With r²SCAN+rVV10, we obtain for amorphous Y2O3-SiO2-B2O3-Al2O3 (molar ratio 26.9:46.2:20.8:6.2) (remark: a learned potential made the glass) a mean Z*_Al of 2.87 e, a mean Z*_B of 2.27 e, a mean Z*_O of -1.89 e, a mean Z*_Si of 3.23 e and a mean Z*_Y of 3.71 e.

Calculations on amorphous Si68P17Al15 oxide with r²SCAN+rVV10 (remark: a learned potential made the glass; the cells have voids) yield a material density of 2.30 g/cc.

With r²SCAN+rVV10, we obtain for amorphous In2O3-Ga2O3-SnO2-ZnO (molar ratio 39.4:18.1:28.3:14.2) (remark: a learned potential made the glass) a mean Z*_Ga of 2.99 e, a mean Z*_In of 3.29 e, a mean Z*_O of -2.10 e, a mean Z*_Sn of 3.99 e and a mean Z*_Zn of 2.14 e.

With r²SCAN+rVV10, we obtain for amorphous Hf0.52Sc0.48O1.09N0.45 (remark: a learned potential made the glass) a harmonic heat capacity at 500 K of 0.409 kJ/(kg K) and a harmonic heat capacity at 600 K of 0.423 kJ/(kg K).

With HSE06, we obtain for a Sn-for-Si substitution in amorphous N18.18O45.45Si36.36 (mean over sites) (remark: this method missed its lab check in oxides; a learned potential made the glass; HSE06 spreads holes too much in silica; often inside a band) a vertical (Franck–Condon) -1 → -2 transition level above the VBM of 5.29 eV and an unrelaxed charge transition level, energy below E_CBM, -1 → -2 in the -1 geometry of 0.17 eV.

Calculations on amorphous Al2O3-HfO2-ZrO2 (molar ratio 24.2:46:29.8) with r²SCAN+rVV10 (remark: a learned potential made the glass; this method failed its lab check; its conductivities tend to be low) yield a κAF(600 K) of 1.12 W/(m·K).

With HSE06, we obtain for In_Ga in melt-quenched amorphous InGaZnO4 (mean value for the sites sampled) (remark: this method failed its lab check; a learned potential made the glass; only 2 of 6 sites gave a value) a transition level ε(0/−2) measured from the VBM of 3.91 eV and a transition level ε(0/−2) measured down from the CBM of -1.17 eV.

With r2SCAN, we obtain for amorphous SiO2-CaO (molar ratio 71:29) (remark: a learned potential made the glass) a static k value of 6.407.

With HSE06, we obtain for O vacancy in amorphous ZrO2 (remark: this method missed its lab check; a learned potential made the glass; only 5 of 12 sites gave a value) a σ of the vertical level E − EV over sites, q = -2 → -1 of 0.24 eV.

With r²SCAN+rVV10, we obtain for amorphous Ge39Te32As29 (remark: a learned potential made the glass) a harmonic heat capacity at 100 K of 0.198 kJ/(kg K), a harmonic heat capacity at 150 K of 0.233 kJ/(kg K), a harmonic heat capacity at 200 K of 0.250 kJ/(kg K), a harmonic heat capacity at 250 K of 0.258 kJ/(kg K), a harmonic heat capacity at 300 K of 0.263 kJ/(kg K) and a harmonic heat capacity at 400 K of 0.268 kJ/(kg K).

Calculations on amorphous Ti39Al37Hf24 oxide with r²SCAN+rVV10 (remark: a learned potential made the glass; this method failed its lab check; its conductivities tend to be low) yield a κAF(100 K) of 0.412 W/(m·K), a κAF(150 K) of 0.627 W/(m·K), a κAF(200 K) of 0.794 W/(m·K), a κAF(250 K) of 0.917 W/(m·K), a κAF(400 K) of 1.13 W/(m·K) and a κAF(500 K) of 1.19 W/(m·K).

With r2SCAN, we obtain for amorphous La57Ti33Al10 oxide (remark: a learned potential made the glass) a static k value of 21.187.

Calculations on amorphous ZnO-SnO2-In2O3-WO3 (molar ratio 40:34.4:11.1:14.4) with r²SCAN+rVV10 (remark: a learned potential made the glass; this method failed its lab check; its conductivities tend to be low) yield an AF thermal conductivity at 300 K of 0.723 W/(m·K) and a thermal diffusivity at 300 K of 0.289 mm²/s.

Calculations on a Sn-for-Si substitution in amorphous La18.18O63.64Si18.18 (mean over sites) with r2SCAN (remark: the same calculation in HSE06 failed its lab check; a learned potential made the glass) yield a transition level ε(+1/0) measured from the VBM of 0.29 eV, a transition level ε(0/−1) measured from the VBM of 3.06 eV, a transition level ε(−1/−2) measured from the VBM of 2.18 eV and a transition level ε(0/−2) measured from the VBM of 2.62 eV.

With r²SCAN+rVV10, we obtain for amorphous Ta50Ti30Pb20 oxide (remark: a learned potential made the glass; this method failed its lab check; its conductivities tend to be low) a κAF(100 K) of 0.337 W/(m·K), a κAF(150 K) of 0.465 W/(m·K), a κAF(200 K) of 0.560 W/(m·K), a κAF(250 K) of 0.629 W/(m·K), a κAF(400 K) of 0.744 W/(m·K) and a κAF(500 K) of 0.781 W/(m·K).

With r²SCAN+rVV10, we obtain for amorphous Zn0.79In0.21O1.105 (remark: a learned potential made the glass) a high-frequency dielectric constant of 4.48 and an ε_static of 14.2.